## hP12-WB2 [P63/mmc], C substituting for B (site 2 of 3), 12.5% C
PBE results
DOS within ~0.4 eV of EF: 0.403 states/eV per atom

## ordered In0.75Ga0.25N [Pm, monoclinic]
PET-OMAD-S (machine-learned potential) results
cell volume per atom: 14.4 A^3/atom

## Ni3In2Bi2 [C2/m, monoclinic]
r2SCAN results
cell volume per atom: 19.2 A^3/atom

## Mg2Be4P3N [Cm, monoclinic]
PBEsol results
density: 2.528 g/cm3
mean nearest-neighbour distance: 2.055 Å
unit cell dimension a: 13.13 Å
lattice constant b: 3.507 Å
c: 5.986 Å
interaxial angle β in the conventional cell: 114.0 degrees